Calculated properties

HSE06 on r2SCAN geometries gives a Zn atom (bonded to 4 O; 3.37 Å from the defect) at an O vacancy (charge +2; the missing O was bonded to 4 In; nearest metals In at 2.3 Å, In at 2.4 Å, In at 2.5 Å, In at 2.8 Å and Zn at 3.4 Å) in amorphous InZnO_x (In/Zn = 2/1) (remark: such values missed their lab check; a learned potential made the glass; the sign means little, as η is near 1) a quadrupole coupling C_Q of ⁶⁷Zn of 24.2 MHz.